* ordered Zr₀.₅Ti₀.₅O₂ in I4₁md, No. 109, at p = 9 GPa: PBEsol low-frequency dielectric constant 96.7 [expt.: Zr0.5Ti0.5O2 (disordered (high-temperature form), Pbcn) at ambient pressure: static permittivity 42.4 (ceramic, at 8.3 GHz, 94% dense, quenched, cation-disordered)]
* CaOF in C2/m, +2.4% biaxial strain in the (001) plane: PBEsol volume per atom 13.1 Å³ per atom
* Pb₂LaTaO₆ in R3̄, No. 148: r²SCAN (remark: doubtful) orientationally averaged effective hole mass (harmonic average) 0.897 mₑ
* RaMoF₆ in R3̄m, No. 166, biaxial ε_∥ = -2%, (112̄0) plane: HSE06 calculated E_gap 2.25 eV